[PBEsol+DMFT at 600 K with a fixed double counting, paramagnetic] Co4Pt3Sn [P-4m2], double counting: fixed, kelvin: 600: DMFT gap in the paramagnetic phase = 0.0 eV, DMFT mass renormalization = 3.3, Sommerfeld parameter γ per f.u. in dynamical mean-field theory (DMFT) = 188.0 mJ/(mol K²), maximum single-axis long-lived local moment of the paramagnetic phase from DMFT = 1.3 Bohr magnetons, maximum root-mean-square z component of the instantaneous local moment in DMFT = 1.81 Bohr magnetons
[PBEsol+DMFT at 600 K with a fixed double counting, paramagnetic] HTiV₂ [P4/nmm], double counting: fixed, kelvin: 600: DMFT gap in the paramagnetic phase = 0.0 eV, DMFT mass renormalization = 1.3, Sommerfeld parameter γ per f.u. in dynamical mean-field theory (DMFT) = 15.0 mJ/(mol K²), maximum single-axis long-lived local moment of the paramagnetic phase from DMFT = 0.4 Bohr magnetons, maximum root-mean-square z component of the instantaneous local moment in DMFT = 1.96 Bohr magnetons